| compound | symmetry | functional | shear modulus [GPa] | Young's modulus [GPa] |
|---|---|---|---|---|
| Hf7AsO16 | P1 | r2SCAN | 93 | 241 |
| CaScHf3N5 | C2/m | r2SCAN | 166 | 400 |
| KBa7Sr7Gd(O2)16 | P1 | r2SCAN | 32 | 84 |
| TlSbS2 | R-3 | r2SCAN | 9 | 24 |
| Si15C17 | Pm | r2SCAN | 208 | 480 |
| Rb2WO(O2)F4 | Cmc2_1 | r²SCAN+rVV10 | 9 | 23 |
| Cs8NaLi3Ge12As4 | R3 | r2SCAN | 10 | 25 |
| ordered Ge0.25Si0.75 | P-3m1 | r²SCAN+rVV10 | 65 | 158 |
| Y4RhSe3 | Cmcm | r2SCAN | 32 | 82 |
| realgar (As4S4) | - | r²SCAN+rVV10 | 8 | 20 |
| FePd5 | Cmmm | r2SCAN | 66 | 177 |
| CuAl2PN4 | I-42m | r²SCAN+rVV10 | 119 | 303 |